Computed values

Task: estimate the LDA result for Rh3Cu6InSn2 (space group C2/m) (remark: doubtful: it includes the strain energy of another functional's geometry).
Answer: energy relative to the composition-weighted average of RhCu2In and RhCu2Sn in their P4/mmm forms -7.892 meV/atom